When trigonal SrLaPt$_{2}$Ga$_{2}$ [P$\bar{3}$m1, No. 164] is calculated with HSE, the V/N is 23 A^3/atom. We ran r²SCAN on cubic Cu$_{2}$AlSi [Fm$\bar{3}$m, No. 225] and found that its V/N is 13 A^3/atom. When monoclinic Nb$_{5}$Co [P2/m, No. 10] is calculated with HSE12s (remark: doubtful: the cell isn't fully relaxed), the V/N is 17 A^3/atom. We ran r2SCAN+rVV10 on trigonal In$_{5}$GaP$_{4}$Sb$_{2}$ [P3m1, No. 156] and found that its V/N is 27 A^3/atom. We ran r²SCAN on Mg3ZnO4 [Pm-3m] (+1% biaxial strain in the (001) plane) and found that its V/N is 10 A^3/atom. When cubic MgScPdCu [F$\bar{4}$3m, No. 216] is calculated with LDA, the V/N is 16 A^3/atom. When tetragonal ordered Ba$_{0.5}$Sr$_{0.5}$WO$_{4}$ [I$\bar{4}$, No. 82] is calculated with LDA, the V/N is 15 A^3/atom. When cubic Ca$_{6}$ZrO$_{8}$ [Fm$\bar{3}$m, No. 225] is calculated with PET-OMat-S (machine-learned potential), the V/N is 15 A^3/atom.